CaY₂H₆ (space group I4/mmm) was studied in DFT (r2SCAN), where its theoretical density equals 3.41 g/cm³, its energy above the convex hull of competing phases equals 21 meV atom⁻¹, its atomisation energy per atom equals 3.44 eV atom⁻¹ and its N(EF) equals 0.22 per eV per atom.

Within DFT-PBE, Cu₂Sc₆S₇ (space group R3̄) is found to have a magnetic moment of 0.00 μ_B/atom.

Within DFT (r2SCAN), yttrium phosphate (space group P6₄22) is found to have an enthalpy of formation of -3.25 eV atom⁻¹.

Rb2SiBrF5 (space group I4mm) was studied in DFT (r2SCAN), where its r2SCAN electronic dielectric constant equals 2.20.